Calculated properties

With DD-PBE0 on HSE06 geometries, we obtain for interstitial O in β-Si3N4 (P63/m) (charge -1, spin 1/2, about Cs symmetry, nucleus: N with 3 Si at 1.72 to 1.79 Å, 2.18 Å from the atom with the most spin) (remark: this charge is never the stable one) an a$_{iso}$(¹⁴N) of 10.8 MHz, a ¹⁴N dipolar HFCC A$_{dip}$ (A∥ = A$_{iso}$ + 2A_dip) of 10.8 MHz, a ¹⁴N NQCC of -1.41 MHz and a N↑ − N↓ in the atom's Voronoi cell of 0.181 electrons.
Calculations on a missing nitrogen atom in N$_{2}$OSi$_{2}$ (Cmc2$_{1}$, #36) (charge -2, spin 1/2, about C1 symmetry, nucleus: N with 3 Si at 1.68 to 1.88 Å, 1.88 Å from the atom with the most spin) with PBEsol on HSE06 geometries yield an a$_{iso}$(¹⁴N) of 37.9 MHz, a ¹⁴N dipolar HFCC A$_{dip}$ (A∥ = A$_{iso}$ + 2A_dip) of 1.65 MHz, a ¹⁴N NQCC of -1.81 MHz and a N↑ − N↓ in the atom's Voronoi cell of 0.050 electrons.